Simulation summary

Ti(CH3)Cl3(a) → Ti(CH3)Cl2(a) + Cl(a) on the Si-terminated (111) face of TiSi2, Strukturbericht C54
functional: harmonic transition-state theory on rev-vdW-DF2
remark: this method missed its lab check on barriers
log10 of the forward rate constant in s⁻¹ (200 °C): 4.7
log10 of the forward rate constant in s⁻¹ (300 °C): 6.2
log10 of the forward rate constant in s⁻¹ (400 °C): 7.2
log10 of the reaction probability per collision from the gas (300 °C): -2.7

amorphous mixed oxide of indium, gallium and zinc in the atomic proportions 2:2:1, Ga atom (bonded to 4 O at 1.81 to 1.87 Å) (the higher in coupling of 2 such), non-defective cell, melt-quench realization 8
functional: LAK on r2SCAN geometries
remark: such values missed their lab check; a learned potential made the glass
quadrupole coupling C_Q of ⁷¹Ga: 16.9 MHz

OH⁻-induced splitting of the Si–N bond of the water-solvated silicon nitride cluster Si(NH2)2F-NHSiH3, microsolvated by 3 extra waters, 1 mol/L etchant, associative route
functional: PBE0-D3(BJ)/SMD//B3LYP-D4
remark: this method missed its lab check
Gibbs energy of the product complex relative to the separated reactants (25 °C): -25.6 kJ/mol

P42/nmc tetragonal ZrO2, Cr on 12.5% of cation sites, compensating O vacancies on 3.12% of O sites, fully relaxed Zr28Cr4O62 supercell, one special quasi-random structure
functional: HSE06 on r2SCAN+rVV10 geometries
remark: the same calculation in r2SCAN+rVV10 missed its lab check; the tetragonal cell is distorted, and is tetragonal only on average
energy relative to the polar Pca21 phase: -12.5 meV per formula unit

dissociation of adsorbed Al(C2H5)Br into adsorbed Al(C2H5) and Br on the Al/Sc-terminated Al3Sc(111) surface
functional: r2SCAN+rVV10//rev-vdW-DF2
remark: this method puts whole depositions too far uphill
reaction energy (each species adsorbed separately): -0.10 eV

2H-tungsten diselenide, La incorporated on the W sublattice
functional: r2SCAN+rVV10 with HSE06 band edges
remark: a charge may not be stable; this method missed its lab check
lowest stable charge: -3 e

a-InGaZnO4 at a low density of 4.75 g/cm³, In atom (bonded to 5 O; 3.96 Å from the defect) at interstitial H (charge -1; as a hydroxyl; nearest metals In at 2.5 Å, Zn at 2.6 Å, In at 2.8 Å, Zn at 2.8 Å and Zn at 2.8 Å)
functional: LAK on r2SCAN geometries
remark: such values missed their lab check, which had only other elements; a learned potential made the glass; metals trap two of the electrons, and in HSE06 such forms are almost never as stable as charge +1; includes a lasting rearrangement of the glass
quadrupole coupling C_Q of ¹¹⁵In: -126 MHz

gaseous Ru(cod)⁻, doublet, anion of: (1,5-cyclooctadiene)ruthenium
functional: ωB97X-D3(BJ)
remark: more diffuse functions might bind the anion more
shortest Ru-C distance (center to ligand): 2.028 Å
longest Ru-C distance (center to ligand): 2.045 Å

reaction Ir(acac)(CO)2(g) + 15/4 O2(g) → Ir(s) + 3 CO2(g) + 4 CO(g) + 2 H2(g) + 3/2 H2O(g), acac: acetylacetonate
functional: optB88-vdW//rev-vdW-DF2
remark: this method missed its lab check, putting depositions too far uphill
electronic reaction energy: -11.06 eV
reaction free energy with each gas at 1 bar (200 °C): -15.38 eV
reaction free energy with each gas at 1 bar (300 °C): -16.17 eV
reaction free energy with each gas at 1 bar (400 °C): -16.95 eV

reaction tmm* → CH2C(CH)CH2* + H* on Mo/N-terminated β-Mo2N(001), tmm: trimethylenemethane
functional: harmonic transition-state theory on optB88-vdW//rev-vdW-DF2
remark: the same calculation in rev-vdW-DF2 missed its lab check on barriers; the program warned about an electronic state
log10 of the forward rate constant in s⁻¹ (200 °C): 7.0
log10 of the forward rate constant in s⁻¹ (300 °C): 8.0
log10 of the forward rate constant in s⁻¹ (400 °C): 8.7
log10 of the backward rate constant in s⁻¹ (300 °C, per site at unit coverages): 7.2

NH(ads) on Si-terminated t-MoSi2(112) with preadsorbed Si (16.9 nm⁻²), lateral cell area: 1.24 nm²
functional: rev-vdW-DF2
remark: the surface itself rearranges; the layer rearranges into a lower form than its reference
net Bader charge on the adsorbate: -1.49 e
work function change on adsorption: -0.17 eV
highest harmonic wavenumber of the adsorbate: 3407 cm-1

4H-SiC (space group P63mc), O on C's site next to O on C's site, 4H polytype, charge +1, spin 1/2, on the hexagonal site of C and the hexagonal site of C, about C1 symmetry, nucleus: O with 2 Si at 1.68 to 1.71 Å, part of the defect, 2.32 Å from the atom with the most spin
functional: PBEsol on HSE06 geometries
remark: this charge is never the stable one
isotropic ¹⁷O hyperfine coupling a: -66.4 MHz
axial ¹⁷O hyperfine coupling b (A∥ = a + 2b): -7.88 MHz
net spin on the atom (in its Voronoi cell): 0.072 electrons

single Cu adatom on Pb-substituted Co(0001) (Pb in 1/4 of the top layer)
functional: r2SCAN+rVV10
remark: not checked against measurements; the added element's arrangement is assumed
hopping diffusion barrier in the easiest direction: 0.471 eV
barrier for exchange with a surface atom: 0.899 eV

INT2 for Ge–Si bond cleavage in Ge(SiH3)(OH)2-SiH3 (SiGe cluster model) by aqueous HF2⁻, no further explicit waters, etchant at 1 mol/L, associative path; at this point: with the bond broken and a new group on the center
functional: ωB97M-V/SMD//B3LYP-D4
intrinsic atomic orbital charge on the central Ge: 1.38 e
intrinsic atomic orbital charge on the leaving Si: -0.25 e
Ge-F Wiberg bond order (new bond): 0.58

gaseous TeF5⁺, singlet, cation of: tellurium pentafluoride
functional: ωB97X-D3(BJ)
Hirshfeld charge on the Te atom: 1.23 e
least positive Hirshfeld charge on one F atom: -0.06 e
most positive Hirshfeld charge on one F atom: -0.04 e

substitutional Cu on the Ti site in amorphous TiB2, mean value over the sites sampled
functional: RPBE on r2SCAN geometries
remark: not checked against measurements; a learned potential made the glass; some hops differ from the host atom's; sites were chosen for an easy hop of the host's atom
binding energy to a neighbouring Ti vacancy (positive if they attract): 0.03 eV
activation energy of the vacancy hop relative to Ti's own (barrier difference less binding): -1.31 eV

sapphire (alumina), O vacancy next to Cl incorporated on the O sublattice, charge +1, atom: Cl with 4 Al at 2.15 to 2.29 Å and 9 O at 2.64 to 2.78 Å, part of the defect
functional: r2SCAN meta-GGA
Bader charge of Cl (ground state): -0.93 e

B2 ruthenium aluminide (space group Pm-3m), Ru on the Al site
functional: DFT (PBEsol)
remark: not checked against measurements
relaxation volume: 1.9 Å³
change in the total moment from the defect: 2.1 μB
slope of the formation energy with tensile biaxial strain in the (001) plane: -27 meV/%
slope of the formation energy with tensile strain under uniaxial stress along [100]: -9 meV/%

isolated neutral Mg–Mn diatomic system, most stable electronic state found, E = 0 for the dissociated atoms
functional: scalar-relativistic CCSD(T)
remark: not checked against measurements; less sure, as one determinant describes the pair poorly
interaction energy (0.8 Å apart): 149.2 eV
interaction energy (1.2 Å apart): 27.42 eV
interaction energy (1.3 Å apart): 19.28 eV
interaction energy (1.4 Å apart): 13.78 eV
interaction energy (1.5 Å apart): 10.23 eV
interaction energy (1.6 Å apart): 7.876 eV

perovskite SrTiO3 with 1 Ga for Ti and 1 F for O in 4 formula units, lowest arrangement found, stress-free, space group Pm, pseudocubic axes a ≤ b ≤ c
functional: DFT (PBEsol)
remark: not checked against measurements
lattice constant a: 3.863 Å
lattice constant b: 3.889 Å
lattice constant c: 3.939 Å
volume per formula unit: 59.17 Å³
mean bond angle at the anions that join octahedra: 169.5 degrees

hydroxyl-covered monoclinic ZrO2(-111) with a bridging OH density of 4.5 × 10¹⁴ cm⁻², surface Zr atom (bonded to 7 O; 1.6 Å below the adsorbate-free surface's top heavy atom) beside reacted HCOOH (split into CHO2 (on Zr) and H (on O)), coverage 0.75 × 10¹⁴ cm⁻²
functional: HSE06 ΔSCF on r2SCAN+rVV10 geometries
remark: its lab check passed, but had no case like this; other products may be lower; less sure for a transition metal in a compound
core-level Zr 3d5/2 binding-energy shift (relative to the substrate's own line): -0.23 eV

cubic cobalt disilicide (space group Fm-3m), Co on the Si site
functional: PBEsol + defect scattering theory
remark: not checked against measurements
residual resistivity in the dilute limit: 24.4 μΩ cm per at.%

anatase cell of 8 TiO2 units with 1 Al and 1 V occupying Ti positions, most favorable arrangement found, no external stress
functional: HSE06 on r2SCAN+rVV10 geometries
remark: the same calculation in r2SCAN+rVV10 missed its lab check; these methods wrongly put other TiO2 phases below rutile
energy relative to the rutile phase: -43.6 meV per formula unit

beta-silicon nitride (space group P63/m), Y incorporated on the Si sublattice, charge 0, spin 1/2, about Cs symmetry, nucleus: Si with 4 N at 1.65 to 1.78 Å, 3.72 Å from the atom with the most spin, mean of 2 alike
functional: DD-PBE0 on HSE06 geometries
net spin on the atom (in its Voronoi cell): 0.000 electrons